DFT results

compound & symmetry & system & functional & ionization potential (IP) [eV] \\
\hline
ZrMgLu$_{3}$N$_{5}$ & Cm, #8 & (010) surface & DFT (r2SCAN) & 3.52 \\